Compound, Symmetry, Case, Method, Remark, Result
GaAlN2, R3m, +1% biaxial strain in the (0001) plane, PET-MAD-S 1.6 (machine-learned potential), -, "energy relative to the unstrained cell 3.267 meV/atom; mean in-plane stress, positive in tension 4.681 GPa"
Co2NiAl, "I4/mmm, #139", -, SevenNet-0 (machine-learned potential), -, volume 11.4 Å³ per atom
LaLuAl2O6, R32, -, HSE06@PBE, -, computed smallest direct gap 7.105 eV
Rb2TaNbO6, "Pmm2, #25", -, r²SCAN, doubtful, hole mass (harmonic mean over directions) 1.613 m_e